Calculated properties

Task: estimate the ωB97M-V//PBE0-D3(BJ) result for the gas-phase reaction SiCl2(NH2)2 → SiCl(NH2)2 + Cl.
Answer: bond dissociation enthalpy at 298 K 490.9 kJ/mol, Gibbs energy of reaction at 298 K and 1 bar 447 kJ/mol, Gibbs energy of reaction at 500 K and 1 bar 417 kJ/mol and Gibbs energy of reaction at 700 K and 1 bar 387 kJ/mol

Q: What does ωB97M-V//PBE0-D3(BJ) give for the gas-phase reaction Ti(NMe2)3(OSiMe3) → Ti(NMe2)3 + OSiMe3 (remark: not checked against measurements; unsure, as CCSD(T) disagrees)?
A: The bond dissociation enthalpy at 298 K is 505.1 kJ/mol, the Gibbs energy of reaction at 298 K and 1 bar is 451 kJ/mol, the Gibbs energy of reaction at 500 K and 1 bar is 412 kJ/mol and the Gibbs energy of reaction at 700 K and 1 bar is 372 kJ/mol.

Task: estimate the PBE0-D3(BJ) result for the gas-phase reaction GaH2(OEt) → GaH2 + OEt (remark: not checked against measurements).
Answer: bond dissociation enthalpy at 298 K 371.5 kJ/mol and reaction entropy at 298 K and 1 bar 167 J/(mol K)

Task: estimate the PBE0-D3(BJ) result for the gas-phase reaction ZrCp2(NMe2)2 → ZrCp2(NMe2) + NMe2 (remark: not checked against measurements).
Answer: bond dissociation enthalpy at 298 K 270.2 kJ/mol and reaction entropy at 298 K and 1 bar 202 J/(mol K)

Task: estimate the CCSD(T)//PBE0-D3(BJ) result for the gas-phase reaction WO(NH2)4 → WO(NH2)3 + NH2 (remark: not checked against measurements).
Answer: bond dissociation enthalpy at 298 K 292.6 kJ/mol

Task: estimate the r2SCAN-D4//PBE0-D3(BJ) result for the gas-phase reaction Sr(C5Me5)2 → Sr(C5Me5) + C5Me5 (remark: not checked against measurements).
Answer: bond dissociation enthalpy at 298 K 300.3 kJ/mol

Task: estimate the CCSD(T)//PBE0-D3(BJ) result for the gas-phase reaction PMe2(OH) → PMe2 + OH (remark: not checked against measurements).
Answer: bond dissociation enthalpy at 298 K 401.4 kJ/mol

Q: What does ωB97M(2)//PBE0-D3(BJ) give for the gas-phase reaction ReI2 → ReI + I (remark: a ground state's spin is unsure)?
A: The bond dissociation enthalpy at 298 K is 327.1 kJ/mol.